Calculated properties

At the DFT-LDA level, (Ca, Ti)-codoped w-AlN with Ca on 16.7% and Ti on 16.7% of cation sites (film orientation (0001), -1% biaxial strain, single quasi-random Al32Ca8Ti8N48 supercell, mono-domain) (remark: not checked against measurements) shows a piezoelectric constant e33 of 1.53 C/m², a piezoelectric constant e31 of -0.69 C/m², a piezoelectric constant e15 of -0.39 C/m² and a piezoelectric constant e31,f of a clamped film of -1.45 C/m². According to r2SCAN meta-GGA, an H atom (neighbours Ga at 1.72 Å (which has 4 O), In at 1.97 Å (4 O); nearest O at 2.45 and 2.48 Å) at interstitial H (charge -1; as H on metal; nearest metals Ga at 1.7 Å, In at 2.0 Å, In at 2.7 Å, Ga at 3.1 Å and Ga at 3.1 Å) in InGaZnO4 (amorphous, quench rate = 270 K/ps) (remark: such values missed their lab check, which had only other elements; a learned potential made the glass; usually not the lowest form at this charge) has a quadrupole coupling C_Q of ²H of 0.072 MHz and a field-gradient asymmetry η of 0.06. At the DFT (PBEsol) level, Nb1 P1 Ru1 (space group Pnma) (structure optimized with r2SCAN, axes chosen so that c > a > b) shows a product ρλ of resistivity and mean free path (constant mean free path, along a) of 36.0 ×10⁻¹⁶ Ω m², a product ρλ of resistivity and mean free path (constant mean free path, along b) of 30.1 ×10⁻¹⁶ Ω m², a product ρλ of resistivity and mean free path (constant mean free path, along c) of 62.7 ×10⁻¹⁶ Ω m² and a product ρλ of resistivity and mean free path (constant mean free path, from the conductivity's mean over directions) of 39.0 ×10⁻¹⁶ Ω m². According to DD-r2SCAN, beryllium on a lattice site in diamond (carbon) (lowest-energy structure taken separately for each charge) has a transition level above valence band (-1/-2) of 2.39 eV, a pressure coefficient of the transition level's height above the valence band (-1/-2) of -1 meV/GPa and a pressure coefficient of the transition level's depth below the conduction band (-1/-2) of 6 meV/GPa. According to PBEsol + Landauer transport, O at 15.6 atoms per nm² sandwiched between hcp Ru(10-10) leads (sequence from the lowest layer up, close-packed atomic rows parallel to each other) (remark: the same calculation in r2SCAN missed its lab check on sharp joins of pure metals; an idealized interface) has a specific resistance of 1.31 fΩ m², a mean electron reflection probability of 64.9 % and a Landauer conductance per area of 0.4939 ×10¹⁵ S/m². According to scalar-relativistic PBE0, an isolated pair of neutral Ne and Ag atoms (lowest electronic state found, relative to the separate atoms) (remark: not checked against measurements) has an interaction energy (1.8 Å apart) of 2.484 eV, an interaction energy (2 Å apart) of 1.164 eV, an interaction energy (2.2 Å apart) of 0.573 eV, an interaction energy (2.4 Å apart) of 0.292 eV, an interaction energy (2.6 Å apart) of 0.151 eV and an interaction energy (2.8 Å apart) of 0.078 eV. At the RPBE on rescaled rev-vdW-DF2 geometries level, As in place of one Si atom 0.6 Å below the Si-terminated hexagonal MoSi2(10-11) surface (remark: the same calculation in rev-vdW-DF2 missed its lab check on pure metals) shows a substitution energy (As taken from gaseous AsH3 minus 3/2 H2, Si returned to solid Si) of -0.74 eV and a segregation energy (from the like site 4.5 Å deep, negative if this site is favored) of -1.34 eV. According to r2SCAN meta-GGA, Zr at the Σ5 (001) twist grain boundary in fcc Rh (substituting on the most open Rh site, one solute atom per 0.72 nm²) (remark: this method missed its lab check) has a segregation energy from a substitutional site in bulk Rh (negative if bound) of -0.54 eV. According to HSE06 on r2SCAN geometries, heavily doped Ge (Fd-3m) with P substituting for 1.56% of the host atoms (6.8×10²⁰ cm⁻³) (periodically repeated neutral dopants, lattice constants fixed at the undoped r2SCAN values, no SOC, L-point conduction band edge) (remark: not checked against measurements) has a Fermi level above the conduction band edge (undoped host with as many electrons in rigid bands) of 0.401 eV and a density of states at the Fermi level (undoped host with as many electrons in rigid bands) of 4.5e+21 per eV per cm³. At the DFT (PBEsol) level, Yb-substituted polar orthorhombic HfO2 with Yb on 6.25% of cation sites and 1.56% of the O sites vacant to compensate it (stress-free, one Hf30Yb2O63 SQS, homogeneous ferroelectric reversal, oxygen shifting across the cation planes via the Pbcm phase) (remark: not checked against measurements) shows a switching barrier of 167.7 meV per formula unit, an energy of the reversed state relative to the start, with the dopants left in place of 2.5 meV per formula unit and a spontaneous polarization (half the charge switched along c) of 67.0 μC/cm². At the scalar-relativistic CCSD(T) level, a two-atom system of uncharged Be and Xe in free space (state: lowest found, energy reference: free atoms) (remark: not checked against measurements) shows an interaction energy (2.8 Å apart) of 0.429 eV, an interaction energy (3 Å apart) of 0.259 eV, an interaction energy (3.25 Å apart) of 0.126 eV, an interaction energy (3.5 Å apart) of 0.052 eV and an interaction energy (3.75 Å apart) of 0.013 eV. At the a collision-limit estimate on r2SCAN-D4//PBE0-D3(BJ) with Lindemann falloff level, the gas-phase reaction Ir(EtCp)(CO)2 → Ir(EtCp)(CO) + CO (remark: not checked against measurements; a ground state's spin is unsure; the products need a change of spin) shows a log10 of an upper bound on the rate constant in s⁻¹ (300 °C, in 100 Pa of N2) of -8.2. At the TASK level, an O vacancy near the interface of amorphous SiO2 on amorphous InGaZnO4 (model 2) (5.7 Å into the amorphous SiO2 from interface 1) (remark: one site in one model; a metastable level in HSE06; the same calculation in HSE06 missed its lab check) shows a transition level above valence band of amorphous InGaZnO4 (+2/+1) of 2.47 eV. According to LAK on r2SCAN geometries, an O atom (bonded to 2 In and 2 Zn; 3.27 Å from the defect) at an O vacancy (charge +2; the missing O was bonded to 2 In, 1 Ga and 1 Zn; nearest metals Zn at 2.1 Å, In at 2.5 Å, In at 2.5 Å, Ga at 2.7 Å and In at 3.5 Å) in amorphous In-Ga-Zn oxide (In:Ga:Zn = 3:1:1) (remark: such values missed their lab check; a learned potential made the glass; includes a lasting rearrangement of the glass) has a quadrupole coupling C_Q of ¹⁷O of 1.20 MHz. According to transition-state theory on optB88-vdW//r2SCAN+rVV10, the reaction C6H15Si* + H2 → C6H16Si + H* at a full inhibitor layer of butyl(dimethylamino)dimethylsilane (bound by SiMe2(nBu)(NMe2) + H* → SiC6H15* + C2H7N; 0.7 per nm²) on methylated a-SiO2 slab modeling SiOCH, bearing 2.8 Si-CH3 groups and 1.4 OH groups per nm² (at a gas pressure of 10 Pa, in a 1.45 nm² simulation cell) (remark: r2SCAN+rVV10 missed its lab check on layers' densities and losses; one patch of a glass that a learned potential made; the slab may have a lower form) has a Arrhenius activation energy of the reaction from the adsorbed state (250 °C) of 2.56 eV, a log10 of the rate constant of the reaction from the adsorbed state in s⁻¹ (250 °C) of -16.5, a log10 of the reverse rate constant in s⁻¹ (250 °C) of -1.1, a Arrhenius activation energy of desorption of the gaseous product (250 °C) of 0.70 eV, a log10 of the rate constant of desorption of the gaseous product in s⁻¹ (250 °C) of 10.8 and a log10 of the reaction probability per collision (250 °C) of -27.4. At the rev-vdW-DF2 level, Mo(NH)Cl4/β-Mo2N(001) (mixed Mo/N termination) (remark: some starts fell apart, so it may be short-lived) shows a shortest bond from adsorbate Mo to surface Mo of 2.87 Å, a shortest bond from adsorbate Cl to surface Mo of 2.42 Å, a shortest bond from adsorbate N to surface Mo of 2.01 Å, a longest Mo-Cl bond length within the adsorbate of 2.56 Å, a Mo-N bond length within the adsorbate of 1.87 Å and a N-H bond length within the adsorbate of 1.03 Å. At the ωB97M-V//ωB97X-D3(BJ) level, gaseous InH2(NH3) (name: amminedihydridoindium) shows a change in the cation's energy on relaxing from the neutral's geometry of -1.01 eV and a change in the anion's energy on relaxing from the neutral's geometry (the anion is in loosely held pieces) of -0.66 eV. According to r2SCAN meta-GGA, a molecule of O2 occupying an interstice in an amorphous oxide of In and Zn in the atomic ratio 5:1 (at a site beside a void where it rests at charge 0 as a triplet O2 molecule, with O bonded to In at 2.64 Å, and O bonded to In at 2.47 Å) (remark: a learned potential made the glass; not checked against measurements, and a related check on crystals missed; one site in one model) has a transition level below conduction band (0/-1) of 0.30 eV. According to CCSD(T)//ωB97X-D3(BJ), gaseous WH2Cl4 (name: tetrachlorodihydridotungsten) (remark: not checked against measurements) has a vertical ionization energy of 10.29 eV, an adiabatic ionization energy (the cation is rearranged) of 7.69 eV, a vertical electron affinity of 3.00 eV, an adiabatic electron affinity of 3.39 eV and an anion vertical detachment energy of 3.65 eV. At the PBEsol on HSE06 geometries level, a complex of a germanium substitutional on silicon and interstitial hydrogen in beta-silicon nitride (charge 0, spin 1/2, about Cs symmetry, nucleus: Si with 4 N at 1.71 to 1.77 Å, 2.77 Å from the atom with the most spin, mean of 2 alike) (remark: this charge is never the stable one; the isotropic part lacks core polarization) shows an isotropic ²⁹Si hyperfine coupling a of 0.57 MHz and an axial ²⁹Si hyperfine coupling b (A∥ = a + 2b) of -1.06 MHz. According to HSE06 (partly with r2SCAN force constants) + T-matrix and Boltzmann transport, Cl on N's site in wurtzite GaN (space group P63mc) (charge +2, no free-carrier scattering, 1e20 defects/cm³, averaged over directions) (remark: the same calculation in r2SCAN missed its lab check on dopants that give free carriers; the defect's scattering is probably a little low) has a reduction of the lattice thermal conductivity at 300 K of 48 % and an added thermal resistivity at 300 K of 3.9 m K/kW. According to harmonic transition-state theory on RPBE//rev-vdW-DF2, CH3Cl(a) → CH3(a) + Cl(a) on CoSi2(110)-Co/Si has a log10 of the forward rate constant in s⁻¹ (200 °C) of 1.0, a log10 of the forward rate constant in s⁻¹ (300 °C) of 3.2, a log10 of the forward rate constant in s⁻¹ (400 °C) of 4.7, a log10 of the backward rate constant in s⁻¹ (300 °C, per site at unit coverages) of -5.6 and a log10 of the reaction probability per collision from the gas (300 °C) of -12.2. According to optB88-vdW//rev-vdW-DF2, *CH3CH(CH3)NC(CH3)NC(CH3)2O → *CH3CH(CH3)NC(CH3)NC(CH3)CH3 + *O over Cu(111) (remark: the same calculation in rev-vdW-DF2 missed its lab check; the top lies below the separated reactants or products) has an activation barrier from the adsorbed reactant of 0.83 eV. At the r2SCAN+rVV10 level, fluorinated monoclinic HfO2(001), with 7.6 bridging F per nm² (1.05 nm^2 surface supercell) shows a highest occupied level of the slab (relative to vacuum) of -8.08 eV and a lowest unoccupied level of the slab (relative to vacuum) of -3.29 eV. At the HSE06 hybrid DFT level, a complex of boron on a lattice site and nitrogen on a lattice site in c-silicon (charge -1, spin 1/2, about C3v symmetry, nucleus: Si with 4 Si at 2.35 to 2.36 Å, 8.13 Å from the atom with the most spin, mean of 3 alike) (remark: sensitive to the k-mesh; rough, as it's sensitive to the k-mesh; the isotropic part lacks core polarization) shows an isotropic ²⁹Si hyperfine coupling a of -4.75 MHz and an axial ²⁹Si hyperfine coupling b (A∥ = a + 2b) of -0.23 MHz. According to r2SCAN-D4/SMD//B3LYP-D4, Si–O bond cleavage in SiF3-OSi(OH)3 (SiO2 cluster model) by HF with HCl in aqueous solution (3 extra explicit H2O, [preassociated etchant] = 1 M, associative mechanism) (remark: this method missed its lab check) has a Gibbs energy of the reactant complex relative to the separated reactants (25 °C) of 7.7 kJ/mol, a Gibbs energy of the first transition state relative to the separated reactants (Si-F forms and H transfer, 25 °C) of 22.9 kJ/mol, a Gibbs energy of the first intermediate relative to the separated reactants (adduct, 25 °C) of 6.9 kJ/mol, a Gibbs energy of the second transition state relative to the separated reactants (Si-O forms and H transfer, 25 °C) of 26.7 kJ/mol, a Gibbs energy of the second intermediate relative to the separated reactants (adduct, 25 °C) of 24.4 kJ/mol and a Gibbs energy of the third intermediate relative to the separated reactants (adduct, 25 °C) of 17.4 kJ/mol. At the r2SCAN+rVV10 level, Ga_S in free-standing monolayer 2H-WS2 (remark: such values missed their lab check) shows a transition level above valence band (+1/0) of 0.55 eV, a transition level below conduction band (+1/0) of 1.42 eV, a transition level relative to the vacuum level (+1/0) of -5.40 eV, a transition level above valence band (0/-1) of 1.59 eV, a transition level below conduction band (0/-1) of 0.38 eV and a transition level relative to the vacuum level (0/-1) of -4.36 eV. At the rev-vdW-DF2//r2SCAN+rVV10 level, the reaction MeSH → SMe* + H* (by S-H scission, on the surface's metal atoms; MeSH = methanethiol) on clean TiN(100) surface (simulation cell cross-section 1.16 nm²) (remark: r2SCAN+rVV10 missed its lab check on barriers; a structure isn't fully relaxed) shows an activation barrier (from the adsorbed state) of 0.63 eV and a transition-state energy (relative to the separated reactants) of -0.09 eV. At the r2SCAN+rVV10 level, w-ZnO:Mg with Mg at 50% of cation sites (biaxially strained (+3%) (0001) film, single Zn24Mg24O48 SQS, coherent polarization reversal through the layered hexagonal phase) shows a spontaneous polarization (half the charge switched along c) of 62.7 μC/cm², a mean travel of the anions relative to the cations of 0.889 Å and an effective charge of an anion over its travel of -2.09 e. At the rev-vdW-DF2 level, the elementary step CH3CH2CH3* + * → CH3CH2CH2* + H* on Al3Ta(110) with Al termination (remark: not checked against measurements) shows a reaction energy (each species adsorbed separately) of 0.56 eV. According to r2SCAN+rVV10, Co(acac)2 precursor on hydroxylated α-Al2O3(0001) (bridging OH density 15.3 per nm²) (molecularly adsorbed at 0.73 per nm²) has a shortest bond from adsorbate Co to surface O of 2.10 Å, a shortest hydrogen bond (O-H···O, from the surface's H to the acceptor) of 1.87 Å, a largest change in Co-O bond length on adsorption of 0.123 Å and a largest change in C-H bond length on adsorption of 0.011 Å. According to r2SCAN+rVV10, the etch step *Ir + *OH + HCl(g) → *Ir-Cl + H2O(g) (HCl turning OH into H2O; once the site has reacted with 1 HCl) on Ir(111), with a quarter layer of O in fcc hollows (2×2) (1.02 nm^2 surface supercell) (remark: not checked against measurements) has a reaction energy (from the separated reactants to the separated products) of -0.86 eV, a reaction energy (from the separated reactants to the separated products, at the best site found) of -1.07 eV and a reaction energy (from the separated reactants to the adsorbed products, before desorption) of -1.99 eV.